The (001) face of ordered Hg0.5Zn0.5Te in P-4m2 was studied in r2SCAN+rVV10, where its ionization potential equals 5.28 eV.

Ba4HfO6 in R-3c was studied in r²SCAN, where its volume equals 18.3 Å³/atom.

SrLa5Bi6 in C2/m was studied in r2SCAN+rVV10, where its density equals 7.67 g/cm³, its energy above competing phases equals 32 meV/atom, its cohesive energy equals 4.42 eV/atom and its states at Fermi level equals 0.39 per eV per atom.

Nb3W2Mo4 in P-3m1 was studied in r²SCAN, where its ratio of the second-greatest to the greatest of the three principal plasma energies equals 1, its share of sunlight that a flat surface absorbs equals 33 %, its transmittance of daylight through a film 10 nm thick equals 17 %, its plasmonic quality −ε1/ε2 at 633 nm equals 0.13, its reflectance at 633 nm equals 61 % and its contrast of the reflectance between polarisations at 633 nm equals 1 points.

Within HSE06+D3, Ge2Te3 in P-1 (temperature: 300, grain: 20) is found to have a lattice thermal conductivity along c at 300 K by the Boltzmann equation in HSE06 of 0.97 W/(m K).

Cd2ZnS3 in Imm2 was studied in r2SCAN, of the electrons alone, at long wavelengths, where its birefringence equals 0.015 and its refractive index equals 2.346.

LaY2OsSi2 in Pnma was studied in Meep, on r2SCAN, where its contrast of the mask's dense lines equals 94.5 % and its mask's difference in best focus between two pitches equals 8.1 nm.

ordered In0.75Al0.25Sb in P-43m was studied in HSE, where its calculated band gap equals 0.84 eV.